Simulation summary

α-alumina, C replacing O adjacent to Ge replacing Al, charge 0, spin 1/2, about C1 symmetry, nucleus: Al with 5 O at 1.85 to 2.03 Å and 1 C at 2.00 Å, 2.0 Å from the atom with the most spin by hybrid DFT (HSE06) (remark: the isotropic part lacks core polarization) => isotropic ²⁷Al hyperfine coupling a 27.1 MHz, axial ²⁷Al hyperfine coupling b (A∥ = a + 2b) 4.81 MHz
silanol-terminated SiO2 (α-cristobalite, (101) face) with 4.9 single ≡Si–OH sites per nm², N atom (in a molecule with no bond to the surface; bonded to 2 C and Zr; accepting an H bond from O; one of 3 alike) of intact adsorbed ZrCp(NMe2)3, coverage 0.61 per nm² by HSE06 ΔSCF on r²SCAN+rVV10 geometries (remark: its lab check passed, but had no case like this; at best metastable, as a reacted form is lower) => core-level N 1s binding energy (from the vacuum level of the adsorbate-free surface, calibrated to one measured line) 403.64 eV
beta-silicon nitride (space group #176), Ge replacing Si adjacent to Hf replacing Si, charge -1, spin 1/2, about C1 symmetry, nucleus: N with 3 Si at 1.72 to 1.76 Å, 3.18 Å from the atom with the most spin by DD-PBE0 on HSE06 geometries (remark: this charge is never the stable one) => isotropic ¹⁴N hyperfine coupling a 34.3 MHz, axial ¹⁴N hyperfine coupling b (A∥ = a + 2b) 1.82 MHz, quadrupole coupling eQVzz/h of ¹⁴N -2.09 MHz, net spin on the atom (in its Voronoi cell) 0.064 electrons
the reaction Ru(cymene)(tmm)* → Ru(cyclo[C(C(CH3)2)CHCHC(CH3)CHCH])(tmm)* + H* on Ru(0001) precovered with 5.0 O per nm², 1.59 nm² cell, cymene: p-cymene, tmm: trimethylenemethane by harmonic transition-state theory on r²SCAN+rVV10//rev-vdW-DF2 (remark: the same calculation in rev-vdW-DF2 missed its lab check on clean surfaces' barriers; any barrier to entering the layer is left out; may be too fast, as any rise to the separated fragments isn't counted) => log10 of the reaction probability per collision from the gas (300 °C, if the layer doesn't block it) 0.0
surface reaction Ir(CH2CHCH2)3_ads → Ir(CH2CHCH2)2(CH2CCH2)_ads + H_ads on Ir(111) with 5.6 × 10¹⁴ cm⁻² of preadsorbed NH, 1.61 nm² cell by rev-vdW-DF2 (remark: this method missed its lab check on clean surfaces' barriers; the layer has a lower arrangement that the search missed; the search may have missed a lower arrangement of the layer) => activation barrier from the adsorbed reactant 0.88 eV
GaN(10-10), with one OH on each top Ga and one H on each top N, surface O atom (bonded to Ga, and to Hf of the adsorbate; accepting an H bond from N; 0.1 Å below the adsorbate-free surface's top heavy atom) beside reacted Hf(NMe2)4 (split into C6H18HfN3 (on O) and C2H7N (with H from the slab, with no bond to the surface)), coverage 1.01 per nm² by PBEsol ΔSCF on r²SCAN+rVV10 geometries (remark: its lab check passed, but had no case like this; other products may be lower) => core-level O 1s binding energy (from the vacuum level of the adsorbate-free surface, calibrated to one measured line) 534.27 eV
ferroelectric Pca2_1 Hf0.5Zr0.5O2(001) film sandwiched between O-terminated IrO2(100) electrodes under short-circuit conditions, 8 cation planes thick, ordered alloy, rutile IrO2 strained to fit the film, abrupt single-domain model, polarization counted from cubic fluorite, with 1/2 O added and 1/2 H added for each outermost cation at its top interface by r²SCAN+rVV10 (remark: not checked against measurements; sensitive to spin) => difference between the polarities in the two interfaces' mean electron barrier (polarized up minus down) 0.95 eV
amorphous In-Ga-Zn oxide (In:Ga:Zn = 5:1:6), O atom (bonded to 4 In; 2.94 Å from the defect) at an O vacancy (charge +2; the missing O was bonded to 2 In and 2 Zn; nearest metals Zn at 2.1 Å, In at 2.2 Å, In at 2.6 Å, Zn at 2.8 Å and Zn at 3.1 Å) by DFT (r2SCAN) (remark: such values missed their lab check; a learned potential made the glass) => quadrupole coupling C_Q of ¹⁷O 4.59 MHz, field-gradient asymmetry η 0.78
gaseous PbCl3, name: lead trichloride by G0W0@ωB97X-D3(BJ)//ωB97X-D3(BJ) (remark: not checked against measurements) => binding energy of occupied level 1 (counted from the highest, with levels of like energy grouped) 10.2 eV, binding energy of occupied level 2 (counted from the highest, with levels of like energy grouped) 11.9 eV, binding energy of occupied level 3 (counted from the highest, with levels of like energy grouped) 12.2 eV, binding energy of occupied level 4 (counted from the highest, with levels of like energy grouped) 12.4 eV, binding energy of occupied level 5 (counted from the highest, with levels of like energy grouped) 12.7 eV, binding energy of occupied level 6 (counted from the highest, with levels of like energy grouped) 12.9 eV
4H-silicon carbide, Al replacing Si adjacent to B replacing C, 4H polytype, charge -1, spin 1/2, on the hexagonal site of Si and the quasi-cubic site of C, about Cs symmetry, nucleus: Al with 3 C at 1.96 Å and 1 B at 2.12 Å, part of the defect, 2.12 Å from the atom with the most spin by r²SCAN on HSE06 geometries => quadrupole coupling eQVzz/h of ²⁷Al 10.1 MHz, net spin on the atom (in its Voronoi cell) 0.142 electrons
gallium phosphide (GaP), N replacing P adjacent to a H interstitial, charge -1, C2v symmetry, local vibrational mode: the 3rd highest of 6, a bend or wag of H across its bonds to Ga and Ga by DFT (r2SCAN) (remark: the cell may be too small) => share of the mode's kinetic energy (on the defect's H) 0.96, angle of the motion from a ⟨110⟩ direction (for the defect's H) 0 degrees
amorphous indium gallium zinc oxide with an atomic ratio of In:Ga:Zn = 3:1:1, O atom (bonded to 3 In; to 4 In without the defect; 3.30 Å from the defect) at an O vacancy holding one H (charge +1; as H on metal; the missing O was bonded to 2 In, 1 Ga and 1 Zn; nearest metals Ga at 1.7 Å, In at 2.2 Å, In at 2.3 Å, Zn at 2.7 Å and Ga at 3.2 Å) by LAK on r²SCAN geometries (remark: such values missed their lab check; a learned potential made the glass; includes a lasting rearrangement of the glass) => quadrupole coupling C_Q of ¹⁷O 3.97 MHz